Calculated properties

BaSrRuO4 [No. 107], -4.5% (001) biaxial strain | DFT (PBEsol) | electronic density of states near the Fermi level (within about 0.2 eV) 0.376 states/eV per atom | strain-induced change in total energy 70.73 meV/atom | direction-averaged in-plane stress σ_ip (positive for tension) -20.18 GPa
ordered Sn0.25Ge0.75 [No. 186], +3% strain applied along the [0001] axis | r2SCAN meta-GGA | electronic density of states near the Fermi level (within about 0.2 eV) 0.049 states/eV per atom | strain-induced change in total energy 8.794 meV/atom | uniaxial stress σ (positive in tension) 3.685 GPa
Sc2Fe2N3Cl3 [No. 187] | r2SCAN meta-GGA (remark: not the ground state) | electronic density of states near the Fermi level (within about 0.2 eV) 0.227 states/eV per atom | degree of spin polarisation around E_F -58.44 % | maximum spin magnetic moment on a single atom 3.623 Bohr magnetons
PtNiSi2 [Pmc21], +3% shear strain between [100] and [010] | DFT (PBE) | electronic density of states near the Fermi level (within about 0.2 eV) 0.239 states/eV per atom
Si2GeC [No. 8], +1% strain applied along the [010] axis | DFT (PBEsol) | electronic density of states near the Fermi level (within about 0.2 eV) 0.151 states/eV per atom | strain-induced change in total energy 0.477 meV/atom | uniaxial stress σ (positive in tension) 1.134 GPa
AuCu3-type YSn3, -3.6% [111] uniaxial strain, lateral dimensions fixed | r2SCAN meta-GGA (remark: doubtful) | electronic density of states near the Fermi level (within about 0.2 eV) 0.451 states/eV per atom
Mn4InAlC2 [No. 187] | DFT (PBEsol) | electronic density of states near the Fermi level (within about 0.2 eV) 0.675 states/eV per atom | degree of spin polarisation around E_F -14.12 % | maximum spin magnetic moment on a single atom 1.906 Bohr magnetons
Ba2SrIrO6 [No. 225] | DFT (PBE) (remark: not the ground state) | electronic density of states near the Fermi level (within about 0.2 eV) 0.187 states/eV per atom | degree of spin polarisation around E_F 27.03 % | maximum spin magnetic moment on a single atom 1.515 Bohr magnetons
Ru3Ir [P-3m1], +2% biaxial strain in the (11-20) plane | SCAN | electronic density of states near the Fermi level (within about 0.2 eV) 0.825 states/eV per atom
IrAgCdSn [P21], +1.6% biaxial strain in the (100) plane, other dimensions held | revPBE | electronic density of states near the Fermi level (within about 0.2 eV) 0.249 states/eV per atom
Fe2CoPtNi4 [No. 47], under +2.25% shear between [100] and [010] | DFT (PBEsol) | electronic density of states near the Fermi level (within about 0.2 eV) 0.648 states/eV per atom | degree of spin polarisation around E_F -46.70 % | maximum spin magnetic moment on a single atom 2.832 Bohr magnetons | strain-induced change in total energy 2.680 meV/atom | τ_shear 3.403 GPa
HfSnSe2Te2, ultrathin sheet | DFT-LDA | electronic density of states near the Fermi level (within about 0.2 eV) 0.272 states/eV per atom
Ta2SnS6 [No. 12] | PBE+D3(BJ) | electronic density of states near the Fermi level (within about 0.2 eV) 0.206 states/eV per atom
GeIn2Te4 [No. 160] | r2SCAN+rVV10 | electronic density of states near the Fermi level (within about 0.2 eV) 0.214 states/eV per atom
La2Sb [No. 139] | DFT-LDA | electronic density of states near the Fermi level (within about 0.2 eV) 1.399 states/eV per atom
Ca2SnPBr3 [No. 123] | DFT (PBEsol) (remark: doubtful: the k-mesh, or the interpolation on it, may be too coarse) | electronic density of states near the Fermi level (within about 0.2 eV) 0.112 states/eV per atom
Hf2Zr2TiN5 [No. 166] | r2SCAN meta-GGA | electronic density of states near the Fermi level (within about 0.2 eV) 0.355 states/eV per atom
PbBi2RuO6 [No. 25], under 12 GPa | DFT (PBEsol) | electronic density of states near the Fermi level (within about 0.2 eV) 0.340 states/eV per atom
Ti2TaVSi4 [No. 25] | DFT (PBE) | electronic density of states near the Fermi level (within about 0.2 eV) 0.528 states/eV per atom
CuSe [No. 225] | PBE+D3(BJ) | electronic density of states near the Fermi level (within about 0.2 eV) 0.501 states/eV per atom | avg. Fermi velocity v_F 8.435 10⁵ m/s | structural energy difference relative to the P63/mmc form -12.71 meV/atom
HfTaC2 [No. 166] | r2SCAN meta-GGA | electronic density of states near the Fermi level (within about 0.2 eV) 0.261 states/eV per atom | avg. Fermi velocity v_F 7.979 10⁵ m/s
FeTaSe4, ultrathin sheet, uniaxial ε = +2.4% along the shortest lattice translation | r2SCAN meta-GGA | electronic density of states near the Fermi level (within about 0.2 eV) 0.247 states/eV per atom | strain-induced change in total energy 5.439 meV/atom | 2D uniaxial stress σ (positive in tension) 2.194 N/m
Hg3SeTe2 [No. 164] | DFT (PBE) (remark: doubtful) | electronic density of states near the Fermi level (within about 0.2 eV) 0.446 states/eV per atom
RuNi [C2/m] | DFT (PBE) | electronic density of states near the Fermi level (within about 0.2 eV) 1.183 states/eV per atom | avg. Fermi velocity v_F 3.267 10⁵ m/s